First-principles data

We ran the Boltzmann equation for a metal (on r²SCAN's electron-phonon coupling, with PBEsol's spin-orbit correction) on rhombohedral BaZr<sub>4</sub>Te<sub>8</sub> (R-3m, #166) and found that its electron MFP at 300 K (r²SCAN, incl. SOC correction if any) is 3.4 nm, its phonon contribution to the electrical resistivity at 300 K at the r2SCAN level, with any spin-orbit coupling (SOC) correction included is 119.46 uOhm cm, its r2SCAN resistivity of a square wire of width 8 nm at 300 K, including any spin-orbit correction is 103.4 uOhm cm, its τ<sub>Drude</sub> (300 K, r2SCAN, SOC-corrected where applicable) is 6.0 fs, its ρ<sub>max</sub>/ρ<sub>min</sub> over crystal directions is 19.96 and its phonon-limited resistivity along the most conductive direction at 300 K is 81.64 uOhm cm. We ran hybrid DFT (HSE06) on monoclinic AgMgGaTe<sub>3</sub> (Cc, #9) and found that its calculated VBM–CBM gap is 1.56 eV. We ran r²SCAN+rVV10 on the (131) face of orthorhombic PmHg<sub>2</sub>Te (Cmcm, #63) and found that its surface formation energy is 0.68 J/m^2. When Al2TeS2 (I41md) is calculated with hybrid DFT (HSE06), the calculated VBM–CBM gap is 3.56 eV.